Calculated properties

Q: What does HSE give for the Ta-Sr pair ($\mathrm{Ta_{Hf}}$–$\mathrm{Sr_{Hf}}$) in o-HfO$_{2}$ (Pca2$_{1}$) (charge -2, spin 1/2, about C1 symmetry, nucleus: Sr with 8 O at 2.27 to 3.05 Å, part of the defect, 3.7 Å from the atom with the most spin) (remark: the electron may be partly the host's own; the isotropic part lacks core polarization)?
A: The ⁸⁷Sr A-tensor principal component with the smallest absolute value is -0.03 MHz, the ⁸⁷Sr A-tensor principal component (second largest in magnitude) is 0.03 MHz and the ⁸⁷Sr principal hyperfine coupling constant of largest magnitude is -0.27 MHz.

Task: estimate the RPBE result for an Y dopant on a Co site in fluorite-type CoSi$_{2}$ (Fm$\bar{3}$m) (remark: not checked against measurements).
Answer: P$_{min}$, lowest principal value of the elastic dipole tensor P$_{ij}$ (P > 0 for expansion) 20.4 eV, intermediate principal elastic dipole component (sign convention: positive = expansive) 27.4 eV and elastic dipole tensor, max. principal value (> 0 for expansion) 27.5 eV

Q: What does DD-PBE0 on HSE06 geometries give for Sb on Si's site next to Te on Si's site in diamond cubic Si (Fd-3m) (charge 0, spin 1/2, about C3v symmetry, nucleus: Te with 3 Si at 2.56 to 2.57 Å and 1 Sb at 3.25 Å, part of the defect, 2.56 Å from the atom with the most spin) (remark: the cell is far too small for this state; the isotropic part lacks core polarization)?
A: The isotropic hyperfine constant a$_{iso}$ of tellurium-125 is -1769 MHz and the anisotropic ¹²⁵Te hyperfine constant b (A∥ = a + 2b) is -40.2 MHz.

Q: What does r²SCAN+rVV10//rev-vdW-DF2 give for HCOO/Ru(10$\bar{1}$5) precovered with dmpd at a density of 1.2 nm⁻² (1.69 nm² cell, dmpd: 2,4-dimethylpentadienyl) (remark: the same calculation in rev-vdW-DF2 missed its lab check on clean surfaces)?
A: The reaction energy to form it from the gases H$_{2}$O, CH$_{4}$ and H$_{2}$ is 0.23 eV.